DFT results

Compound & Symmetry & Functional & Remark & Alloy formation enthalpy from the P4/mmm parent compounds Ti$_{2}$NbPd and Ti$_{2}$NbNi [meV atom⁻¹] \\
\hline
Ti$_{6}$Nb$_{3}$Ni$_{2}$Pd & Cmmm, No. 65 & optB88-vdW & doubtful: it includes the strain energy of another functional's geometry & 6.319 \\